Calculated properties

r2SCAN+rVV10 predicts that the reaction O-H* + Hf(NMe2)4 → O-Hf(NMe2)3* + HNMe2 (Hf(NMe2)4 = tetrakis(dimethylamido)hafnium) at a full inhibitor layer of imidazole (bound by imidazole + OH* → C3H3N2* + H2O; 3.3 per nm²), less one molecule per cell, on a-HfO2 with a surface OH coverage of 6.7 per nm² (1.19 nm² cell) (remark: not checked against measurements; one patch of a glass that a learned potential made) has a reaction energy from the separated reactants to the adsorbed products of -1.73 eV and an overall energy change of reaction from isolated reactants to isolated products of -1.11 eV.
ωB97M-V//r2SCAN+rVV10 predicts that the reaction Ru(PhEt)(Et-chd·H)* + H2 → Ru(Et-chd·H)(H2)* + PhEt (with further changes of bonds) on β-Si3N4(0001) with 6.0 OH and 6.0 NH per nm², carrying the product of O-H* + Ru(PhEt)(Et-chd) → O-Ru(PhEt)(Et-chd·H)* (1.50 nm² cell) (remark: not checked against measurements; other bonds change too; the slab has a lower form) has an overall energy change of reaction from isolated reactants to isolated products of 0.02 eV.
optB88-vdW//r2SCAN+rVV10 gives the reaction SiH3(NSi2H6) → SiH3* + NSi2H6* at a full inhibitor layer of aniline (bound by aniline → C6H6N* + ½ H2; 2.7 per nm²) on W (110), bare (1.48 nm² cell) (remark: not checked against measurements; other bonds change too) a reaction energy from the separated reactants to the adsorbed products of -0.79 eV.
optB88-vdW//r2SCAN+rVV10 gives the reaction C2H3O2* + H2O → AcOH + OH* at a full inhibitor layer of acetic acid (bound by AcOH → C2H3O2* + ½ H2; 7.2 per nm²) on Pt (111), bare (1.67 nm² cell) (remark: r2SCAN+rVV10 missed its lab check on layers' densities and losses) a reaction energy from the separated reactants to the adsorbed products of -0.30 eV, an overall energy change of reaction from isolated reactants to isolated products of 0.86 eV and a ΔE_des (gaseous product) of 1.16 eV.
optB88-vdW//r2SCAN+rVV10 predicts that the reaction Ru(EtCp)2 → Ru(EtCp)* + EtCp* (with further changes of bonds; Ru(EtCp)2 = bis(ethylcyclopentadienyl)ruthenium) on Ge(100)-(2×1), with one H on each dimer atom (1.28 nm² cell) (remark: not checked against measurements; other bonds change too) has a ΔE_rxn (separated reactants → adsorbed products, surface annealed) of 0.01 eV.
optB88-vdW//r2SCAN+rVV10 gives the reaction Hf(NEtMe)4 → Hf(NEtMe)3* + NEtMe* (Hf(NEtMe)4 = tetrakis(ethylmethylamido)hafnium) on Ru(0001) precovered with one monolayer of H in threefold fcc hollows (1.01 nm² cell) (remark: not checked against measurements) a ΔE_rxn (separated reactants → adsorbed products, surface annealed) of -0.80 eV.
r2SCAN+rVV10 predicts that the reaction N-H* + Hf(NMe2)4 → N-Hf(NMe2)3* + HNMe2 (Hf(NMe2)4 = tetrakis(dimethylamido)hafnium) on θ-TaN(0001) bearing a full NH overlayer in the N sites of the following layer (0.89 nm² cell) (remark: not checked against measurements) has an energy of the separated products relative to the separated reactants, with surface annealing of -1.38 eV.
ωB97M-V//r2SCAN+rVV10 gives the reaction O-[C3H9Si]* + Hf(NMe2)4 → O-Hf(NMe2)3* + [C3H9Si]NMe2 (Hf(NMe2)4 = tetrakis(dimethylamido)hafnium) at a full inhibitor layer of (dimethylamino)trimethylsilane (bound by SiMe3(NMe2) + H* → SiC3H9* + C2H7N; 3.4 per nm²), less one molecule per cell, on Si(100)-2×1 fully covered by H–Si–Si–OH dimers with the same orientation along the row (1.18 nm² cell) (remark: not checked against measurements) a reaction energy from the separated reactants to the adsorbed products of -0.23 eV.
r2SCAN+rVV10 gives the reaction MoO2Cl2 → MoO2Cl2* (between the inhibitors) at a full inhibitor layer of butanoic acid (bound by nPrCOOH → C4H7O2* + ½ H2; 5.6 per nm²), less one molecule per cell, on clean TiN(100) surface (1.78 nm² cell) (remark: not checked against measurements) a reaction energy from the separated reactants to the adsorbed products of -2.50 eV.
rev-vdW-DF2//r2SCAN+rVV10 predicts that the reaction MoF5* + H2 → MoHF4* + HF on amorphous WO3 with 4.1 OH per nm² (a model of tungsten's native oxide), carrying the product of MoF6 → MoF5* + F* (1.46 nm² cell) (remark: not checked against measurements; one patch of a glass that a learned potential made; the precursor's own reaction is doubtful) has an overall energy change of reaction from isolated reactants to isolated products of 1.00 eV and an energy of the separated products relative to the separated reactants, with surface annealing of 0.88 eV.
r2SCAN+rVV10 gives the reaction RuCp2 → Ru(C5H5)* + C5H5* (RuCp2 = bis(cyclopentadienyl)ruthenium) on Co (0001), bare (0.84 nm² cell) (remark: not checked against measurements) a reaction energy from the separated reactants to the adsorbed products of -1.98 eV.
rev-vdW-DF2//r2SCAN+rVV10 predicts that the reaction MoF6 → MoF5* + F* at a full inhibitor layer of butanal (bound by butanal → C4H7O* + ½ H2; 5.9 per nm²) on Mo (110), bare (1.54 nm² cell) (remark: not checked against measurements; the inhibitors move aside, over an unknown barrier) has a reaction energy from the separated reactants to the adsorbed products of -0.60 eV.